DFT (PBEsol) predicts that a free-standing 2D crystal of SnSeTe (remark: doubtful) has a vacuum work function of 5.30 eV.
SCAN gives orthorhombic rubidium lithium tantalum oxide RbLiTa2O6 (Pmm2) (+2% uniaxial strain parallel to [100]) a theoretical minimum direct energy gap of 2.651 eV.
GW (G0W0 from PBE) predicts that ZrSiO4 (Cmmm) has a theoretical energy band gap of 3.12 eV. As measured, ZrSiO4 (amorphous) has a band gap of 6.0 eV.
DFT (PBE) predicts that PbNbO3 (Pm-3m) has a mean atomic volume of 13.6 Å^3/atom.